crystal  space group  theory  result
HfZrWC2  R3m  N12  electronic DOS in a window of about ±0.2 eV centered on the Fermi energy 0.320 states/eV per atom
SrGaP  P4/nmm  SevenNet-l3i5 (machine-learned potential)  ΔE$_{f}$ -0.70 eV/atom
Pd2Mg3  P-3m1  DFT (PBEsol)  lowest zone-center optical phonon frequency (negative if imaginary) 113.9 cm-1
tetragonal Rh$_{3}$In  I4/mmm, tetragonal  vdW-DF-cx  cell volume per atom 14.9 A^3/atom
WAlO4  P21/c  AM05  electronic DOS in a window of about ±0.4 eV centered on the Fermi energy 0.466 states/eV per atom
rhombohedral ordered Hg$_{0.375}$Cd$_{0.625}$S  R3m, rhombohedral  PET-MAD-S 1.6 (machine-learned potential)  ΔE$_{f}$ -0.60 eV/atom
orthorhombic In$_{2}$Ga$_{2}$P$_{3}$Bi  Cmm2, orthorhombic  DFT (PBEsol)  calculated band gap 0.00 eV
HfTi3N4  Pmmm  DFT (PBEsol)  electron-phonon resistivity at 300 K 19.6 μΩ-cm